At the PW6B95-D3(BJ)//ωB97X-D3(BJ) level, the reaction of Ti(CH₃)Cl₃ with HI to form Ti(CH₃)Cl₂I and HCl in the gas phase (remark: the same calculation in ωB97M-V missed its lab check on activation energies) shows an activation enthalpy at 298 K (from separated reactants, singlet path) of 50.4 kJ/mol. At the rev-vdW-DF2 level, Si₃H₈* + Br* → SiH₃SiH₂SiH₂* + HBr* over Si/Ti-terminated C54-TiSi₂(131), axes labelled so that a < b < c (remark: the saddle has no imaginary mode on a rigid slab; close to its periodic image, so may depend on the cell's size) shows a Si-H distance in the transition state (breaking bond) of 2.52 Å, a H-Br distance in the transition state (forming bond) of 1.51 Å, a net Bader charge on the adsorbate in the transition state of -1.38 e and a zero-point correction to the forward barrier of -0.04 eV. According to r²SCAN, an O atom (bonded to 1 In and 2 Zn; to 1 In and 3 Zn without the defect; 2.52 Å from the defect) at an O vacancy (charge +2; the missing O was bonded to 2 In and 1 Ga; nearest metals Ga at 1.8 Å, In at 2.4 Å, In at 2.6 Å, Zn at 3.2 Å and In at 3.5 Å) in amorphous phase of In-Ga-Zn-O with 5:1:6 cation stoichiometry (remark: not checked against measurements; a learned potential made the glass; without the cell's charged background, about 0.2 eV higher per unit of positive charge; with the core hole its sign may differ) has an initial-state O 1s binding-energy shift (relative to its element's mean in the defect-free film) of 0.06 eV and an initial-state O 1s binding-energy shift (relative to the same atom without the defect) of 0.18 eV. According to HSE06 on r2SCAN geometries, Si (Fd-3m) with S on 0.781% of the Si sites (3.9×10²⁰ cm⁻³) (periodic array of neutral dopants, at the undoped r2SCAN lattice, no spin-orbit coupling) (remark: not checked against measurements; its carriers are neither clearly free nor bound; the conduction band edge is ill-defined) has a shift on doping of the lowest level into which the conduction band edge splits of -0.253 eV, a spectral weight of the lowest level into which the conduction band edge splits of 40 %, a shift on doping of the second-lowest level into which the conduction band edge splits of 0.047 eV, a spectral weight of the second-lowest level into which the conduction band edge splits of 38 %, a shift on doping of the third-lowest level into which the conduction band edge splits of 0.209 eV and a spectral weight of the third-lowest level into which the conduction band edge splits of 21 %. According to HSE06, a calcium–copper defect pair (Ca_Hf–Cuᵢ) in baddeleyite-type HfO₂ (charge +2, spin 1/2, about C1 symmetry, nucleus: Cu with 4 O at 1.80 to 1.83 Å, 1 Ca at 2.56 Å and 1 Hf at 2.60 Å, part of the defect, 3.86 Å from the atom with the most spin) (remark: transition-metal guests' couplings missed their lab check) has an isotropic ⁶³Cu hyperfine coupling a of -2.26 MHz and an axial ⁶³Cu hyperfine coupling b (A∥ = a + 2b) of 0.29 MHz. At the HSE06 level, an added Al atom (bonded to 3 O at 1.90 to 2.03 Å and 1 Al at 2.69 Å; 1.3 Å into the monoclinic HfO2 from the interface) at an O vacancy with 2 Al in place of 2 Hf beside it (charge -2; 1.3 Å into the monoclinic HfO2 from the interface) in a stack of m-HfO₂(001) on a-SiO₂ (remark: one small model of the interface; includes a wider rearrangement of the stack) shows an intrinsic-atomic-orbital (IAO) charge of Al (ground state) of 0.74 e. According to r2SCAN+rVV10, a Si atom (bonded to 2 H and 2 Cl) of intact adsorbed SiH2Cl2 on Al₂O₃ (amorphous, bare surface) (areal coverage of 0.90 per square nanometer) (remark: one small patch, and a learned potential made the glass; at best metastable, as a reacted form is lower) has a bond length Si-H of 1.47 Å, a shortest bond length Si-Cl of 2.03 Å, a longest bond length Si-Cl of 2.11 Å and a height above the adsorbate-free surface's top heavy atom of 2.0 Å. At the HSE06 level, a palladium-for-zirconium substitution (Pd_Zr) in monoclinic O₂Zr (charge -3, spin 1/2, about C1 symmetry, nucleus: O with 4 Zr at 2.10 to 2.31 Å, 4.59 Å from the atom with the most spin) shows an isotropic ¹⁷O hyperfine coupling a of -2.87 MHz, an axial ¹⁷O hyperfine coupling b (A∥ = a + 2b) of -0.77 MHz, a quadrupole coupling eQVzz/h of ¹⁷O of -0.76 MHz, a field-gradient asymmetry η of 0.18, a net spin on the atom (in its Voronoi cell) of 0.005 electrons and a net p spin on the atom (in its PAW sphere) of 0.003 electrons. According to LDA, a bilayer of MoSSe (Se-Mo-S from the bottom) on MoSSe (S-Mo-Se from the bottom) in AbA AbA stacking (under a vertical pressure of 2 GPa, sites lettered from the bottom, anions in capitals) (remark: not checked against measurements) has an energy (enthalpy) relative to AbA BcB stacking of 137.24 meV per unit cell and an interlayer spacing between the facing atomic planes of 3.539 Å. According to r2SCAN with HSE06 band edges, Er on Ta's site in Ta3N5 (space group Cmcm) (on the 4c site with 6 N neighbours at a mean 2.08 Å) (remark: a lower state may be missing; a charge may not be stable; a further charge may be stable) has a lowest stable charge of -2 e. According to r2SCAN+rVV10, a loss peak (mostly the O-H stretch of OH bonded to Si) in the infrared difference spectrum (after less before, reacting groups only, field normal to the surface, 20 cm-1 line width) of the step La-O-H* + HfCl4 → La-O-HfCl3* + HCl (earlier: LaCp3 binds at O-H and loses Cp as CpH, then H2O replaces the grafted group's Cp with OH, releasing CpH (twice)) on alpha-cristobalite SiO₂ (101) surface carrying 4.9 × 10¹⁴ single silanols/cm² (1.6 nm² supercell) (remark: such values missed their lab check in r2SCAN+rVV10; other bonds also changed, which the equation doesn't show; the product may have lower forms) has a harmonic wavenumber of 3837 cm-1. According to PW6B95-D3(BJ)//ωB97X-D3(BJ), the reaction of PtF₆ with CH₃OH to form Pt(CH₃O)F₅ and HF in the gas phase (remark: the same calculation in ωB97M-V missed its lab check on activation energies; strong spin-orbit coupling is left out) has a transition-state enthalpy at 298 K (relative to the separated reactants, triplet path, step 1 of 2) of -53.2 kJ/mol. According to r2SCAN+rVV10//rev-vdW-DF2, Pt(cyclo[C(CH₂)CHCHCHCH]) adspecies on the (111) surface of platinum (remark: the same calculation in rev-vdW-DF2 missed its lab check; an adsorbate's ring lies on the surface, and has nearly left its metal) has a formation energy (against Pt(s), CH4(g) and H2(g)) of 6.19 eV. According to PBEsol on rescaled r2SCAN geometries, one I atom captured by the C monovacancy in titanium carbide TiC (space group #225) (6 Ti and 12 C around the I atom, energy to form the vacancy counted, I2 gas as the I source, removed C placed in a pure C reservoir) (remark: not checked against measurements; the small cell strains the trapped impurity, raising its energy) has a solution energy (without zero-point energy) of 6.08 eV and a solution energy (with zero-point energy from r2SCAN) of 6.11 eV. According to r2SCAN+rVV10, the reaction Al* + 3 F* + 2 NH3(g) → Al vacancy + AlF3(NH3)2(g) at a top Al atom (originally bonded to 6 F) on sixfold-coordinated site on the α-AlF₃ (011̄2) surface (surface unit cell of 1.92 nm²) (remark: not checked against measurements) has an overall reaction energy per atom removed of 2.92 eV. According to r2SCAN+rVV10//rev-vdW-DF2, the bond-breaking step Si₃H₈* → SiH₃SiH₂* + SiH₃* on Co/Si-terminated CoSi(100) with a pre-adsorbed iPr-dad layer of 0.6 nm⁻² (1.56 nm² cell, iPr-dad: 1,4-diisopropyl-1,4-diazabutadiene) (remark: the same calculation in rev-vdW-DF2 missed its lab check on clean surfaces' barriers; the energy of spin polarization is rev-vdW-DF2's; the slab's lower magnetic state isn't used) has a reverse activation barrier from the separately adsorbed products of 1.20 eV. According to LAK on r2SCAN geometries, the nearest metal to an H on metal at an O vacancy holding two H (charge +2) in amorphous phase of In-Ga-Zn-O with 3:1:2 cation stoichiometry (remark: such values missed their lab check, which had only other elements; a learned potential made the glass; some sites include a lasting rearrangement of the glass) has a size of the quadrupole coupling C_Q of ¹¹⁵In (mean over 4 sites where that is In) of 176 MHz, a size of the quadrupole coupling C_Q of ¹¹⁵In (lowest of 4 sites where that is In) of 154 MHz, a size of the quadrupole coupling C_Q of ¹¹⁵In (highest of 4 sites where that is In) of 209 MHz and a scatter (1σ) of the size of the quadrupole coupling C_Q of ¹¹⁵In (over 4 sites where that is In) of 26 MHz. According to transition-state theory on r2SCAN+rVV10, the reaction N-SiH2(NHtBu)* + NH2 → N-SiH(NHtBu)* + NH3 (hydrogen abstraction by a radical; following N-H* + SiH2(NHtBu)2 → N-SiH2(NHtBu)* + tBuNH2; the grafted Si is bonded to one NH of the surface) on (0001) surface of β-Si₃N₄ covered with NH₂ (6.0 nm⁻²) and NH (6.0 nm⁻²) (1.50 nm² surface cell) (remark: not checked against measurements) has a log10 of the rate constant of crossing the barrier in s⁻¹ (from the adsorbed state, 400 °C) of 11.7. According to DD-PBE0 on HSE06 geometries, a sulfur–titanium defect pair (S_C–Ti_Si) in 4H-CSi (4H polytype, charge 0, spin 1, on the quasi-cubic site of C and the quasi-cubic site of Si, about C3v symmetry, nucleus: Ti with 4 C at 2.05 to 2.50 Å and 1 S at 2.31 Å, part of the defect and with the most spin) (remark: transition-metal guests' couplings missed their lab check; much of the isotropic part may be the PAW potential's error; the orbital term is left out, and may be large) has an isotropic ⁴⁷Ti hyperfine coupling a of 21.9 MHz. According to LDA, layered hexagonal (held flat) GaN with In on 16.7% of the cation sites (clamped to the wurtzite phase's (0001) plane at -2% biaxial strain, one quasi-random Ga40In8N48 cell) (remark: not checked against measurements) has an energy relative to the wurtzite film of 647.8 meV per formula unit. At the HSE06 level, F on O's site in amorphous In-Zn oxide (In:Zn = 1:2) (at an O site originally bonded to Zn at 1.86 Å, Zn at 1.90 Å, Zn at 1.90 Å) (remark: a learned potential made the glass; not checked against measurements; one site in one model) shows a Fermi level, counted upwards from the conduction band minimum, at which the ion takes two electrons and parts into a neutral O vacancy and a distant ion (charge +1) of 0.45 eV. At the PBE0-D3(BJ)//ωB97X-D3(BJ) level, gaseous Cu(nacnac)(SMe2) (name: (dimethyl sulfide)(N,N'-dimethyl-2,4-pentanediiminato)copper) (remark: not checked against measurements; the ion is at best metastable; a dipole-bound anion wouldn't show in this basis) shows an adiabatic electron affinity (the anion is in loosely held pieces) of -0.72 eV. At the r2SCAN+rVV10 level, the etch step (*Si)SiH3 → *SiH + SiH2(g) (SiH2 leaving; once the site has reacted with 2 H2) on Si0.5Ge0.5(100)-(2×1), with one H on each dimer atom (at the Si that starts bonded to H at 1.48, H at 1.48, H at 1.49 and Si at 2.35 Å, whose 1.48 Å bond breaks, whose 2.35 Å bond breaks, 1.22 nm² cell) (remark: may include the relief of strain in an etched pit; one random arrangement of the alloy) shows a length of the new Si-H bond in the product of 1.49 Å. At the r²SCAN level, an interstitial gold atom (Auᵢ) in yttrium aluminum nitride YAl₃N₄ (space group #8) (alloy with ordered site occupancies) (remark: this charge state isn't settled) shows a distance from the Au atom to its nearest neighbour, N (charge +3) of 2.03 Å and a distance from the Au atom to its nearest neighbour, N (charge +1) of 1.96 Å. At the r²SCAN level, bromine interstitial migration in zinc-blende AsB (path: the lowest for long-range travel, charge -1) (remark: not checked against measurements) shows a migration barrier of 1.01 eV. At the ωB97X-D3(BJ) level, the product complex of the gas-phase protolysis Ta((CH3)3CN)(N(CH3)2)3 + (CH3)3CNH2 → Ta((CH3)3CNH)((CH3)3CN)(N(CH3)2)2 + HN(CH3)2 (calculated as a singlet) shows an entropy at 298 K and 1 bar relative to the separated reactants of -194.3 J/(mol K) and a total Hirshfeld charge on the first reactant's atoms of 0.08 e. At the RPBE//rev-vdW-DF2 level, Al–N(CH₃)₂ bond cleavage in Al(N(CH₃)₂)2F* giving Al(N(CH₃)₂)F* + N(CH₃)₂* on the Al termination of Ni₂Al₃(101̄1) (remark: this method puts whole depositions too far uphill) shows a reaction energy (each species adsorbed separately) of 0.05 eV. According to RPBE//rev-vdW-DF2, AlCl₃* dissociation to AlCl₂* and Cl* on the Al/Sc-terminated Al₃Sc(111) surface at a preadsorbed Al coverage of 16.4 nm⁻² (1.16 nm² surface supercell) (remark: the surface itself rearranges; an adsorbed state may be short-lived; further bonds break past the saddle) has an activation barrier from the adsorbed reactant of 0.43 eV. At the PBE0-D3(BJ)/SMD//B3LYP-D4 level, Si-O bond breaking by H2O, with assistance from NH₃, in the water-solvated Si(OH)F₂-OSi(OH)₃ cluster model of SiO₂ (1 M etchant, 3 more waters treated explicitly, associative channel) (remark: this method missed its lab check) shows a Gibbs energy barrier at 25 °C (largest rise from the reactants or any minimum reached first) of 53.0 kJ/mol and a log10 of the Eyring rate per bond in s⁻¹ (25 °C, 1 mol/L of etchant) of 3.5. According to HSE06 on r2SCAN geometries, an O atom (bonded to 4 In at 2.12 to 2.26 Å) in amorphous phase of In-Ga-Zn-O with 5:1:3 cation stoichiometry (quenched structure 5, no defects) (remark: such values missed their lab check; a learned potential made the glass) has a quadrupole coupling C_Q of ¹⁷O of -1.71 MHz. According to transition-state theory on r2SCAN+rVV10 with PBEsol's prefactor, one In adatom at the triangular-microfaceted B step of the Ru(0001) surface (remark: this method missed its lab check on barriers; the slab's magnetism may be an artefact) has a rate per path of hopping on the terrace (25 °C) of 4.6e+10 s⁻¹. According to r²SCAN, S on As's site with added H near the interface of Al2O3 on As-terminated In0.5Ga0.5As(001) (4.0 Å into the In0.5Ga0.5As from interface 1, the upper As-terminated (001) face of In0.5Ga0.5As against Al2O3) (remark: one site in one model; this method missed its lab check) has a Ga-H bond length (charge state 0) of 1.553 Å, a harmonic Ga-H stretch wavenumber (charge state 0) of 1889 cm-1, an anharmonic Ga-H stretch wavenumber (charge state 0) of 1809 cm-1, a harmonic Ga-D stretch wavenumber (charge state 0) of 1345 cm-1 and an anharmonic Ga-D stretch wavenumber (charge state 0) of 1305 cm-1.